* gallium nitride, substitutional Li on the Ga site next to substitutional S on the N site, charge +1, spin 1, about Cs symmetry, nucleus: Ga with 4 N at 1.94 to 1.95 Å, 3.53 Å from the atom with the most spin, mean of 2 alike: DD-PBE0 on HSE06 geometries (remark: the isotropic part lacks core polarization) ⁶⁹Ga isotropic hyperfine coupling -5.71 MHz, axial hyperfine coupling constant b of ⁶⁹Ga (with A∥ = a + 2b) 0.26 MHz
* monoclinic gallium oxide, substitutional Pd on the Ga site, charge -1, spin 1, on the Ga site with 6 O at a mean 2.00 Å, about Cs symmetry, nucleus: Ga with 6 O at 1.89 to 2.09 Å, 3.06 Å from the atom with the most spin, mean of 2 alike: r2SCAN on HSE06 geometries (remark: the isotropic part lacks core polarization; in a test radical the isotropic part was over 25% off the all-electron value) ⁶⁹Ga isotropic hyperfine coupling -12.8 MHz, axial hyperfine coupling constant b of ⁶⁹Ga (with A∥ = a + 2b) -0.34 MHz